Simulation summary

| Crystal | Symmetry | Case | Functional | Remark | Cell spin magnetic moment [μ_B] | Maximum local spin moment [μ_B] |
|---|---|---|---|---|---|---|
| ordered InSe<sub>0.5</sub>S<sub>0.5</sub> | P-3m1 | neutral In vacancy (V<sub>In</sub>) (next to 1 In and 3 Se), 32-atom cell | r2SCAN+D3(BJ) | - | 1 | 0.197 |
| ZnV2O4 | R3m | neutral O vacancy (site 2 of 4), 28-atom cell | r2SCAN+D3(BJ)-ATM | - | 16 | 1.670 |
| beta-HgS | F-43m | Au substituting for Hg, 1 in 27 | r2SCAN+D3(BJ) | doubtful | 0.316 | 0.060 |
| TiGeO<sub>4</sub> | Pmmm | O-site N (N<sub>O</sub>) (next to 3 Ge), 3.12% N | DFT-PBEsol | - | 1 | 0.670 |
| TiFeIrGa | F-43m | Ir-site Pd (Pd<sub>Ir</sub>), 1 in 8 | DFT-r2SCAN | doubtful | 1.099 | 1.112 |
| selenium dioxide (SeO<sub>2</sub>) | Pmc2<sub>1</sub> | Se-site Ga (Ga<sub>Se</sub>) (site 2 of 2), 1 in 8 | MVS | - | 1 | 0.765 |
| B20 cobalt monosilicide | P2<sub>1</sub>3 | Si-site Fe (Fe<sub>Si</sub>), 1 in 16 | SOGGA | doubtful: the moment doesn't fit the electron count, so bands are partly filled on this k-mesh | 4.671 | 2.779 |
| triclinic CuWO4 | P-1 | Sc substituting for Cu, 1 in 4 | DFT-r2SCAN | not the ground state | 2 | 0.538 |
| chalcopyrite CuGaTe2 | I-42d | V substituting for Cu, 1 in 10 | N12 | - | 3.927 | 2.598 |
| silica (SiO<sub>2</sub>) | Ibam | Si-site Cd (Cd<sub>Si</sub>) (site 2 of 2), 8.33% Cd | DFT (LDA) | - | 2 | 0.336 |
| AgCoCl<sub>3</sub> | - | neutral Co vacancy (V<sub>Co</sub>) in a sheet, 20-atom cell | DFT-PBEsol | not the ground state | 11 | 2.581 |
| Ga<sub>8</sub>PAs<sub>4</sub>Sb<sub>3</sub> | Cm | neutral Ga vacancy (V<sub>Ga</sub>) (site 5 of 8), 32-atom cell | DFT-PBEsol | doubtful | 0.000 | 0.000 |
| K<sub>2</sub>MgH<sub>4</sub>Cr<sub>2</sub>O<sub>10</sub> | P-1 | O-site Cl (Cl<sub>O</sub>) (site 2 of 5), 1 in 20 | AM05 | - | 1 | 0.800 |
| GaAl<sub>3</sub>N<sub>3</sub>P | Cm | neutral Ga vacancy (V<sub>Ga</sub>) (next to 4 N), 32-atom cell | DFT-PBEsol | doubtful: the moment doesn't fit the electron count, so bands are partly filled on this k-mesh | 1.5 | 0.376 |
| Nb<sub>4</sub>Co<sub>5</sub>Sb<sub>5</sub> | I-4 | neutral Co-on-Sb antisite defect (Co<sub>Sb</sub>) (9-fold site), 28-atom cell | DFT-PBEsol | - | 2 | 1.619 |
| K<sub>4</sub>H<sub>2</sub>ClBr | P2/m | neutral H vacancy (V<sub>H</sub>) (site 2 of 2), 32-atom cell | DFT-PBEsol | - | 1 | 0.024 |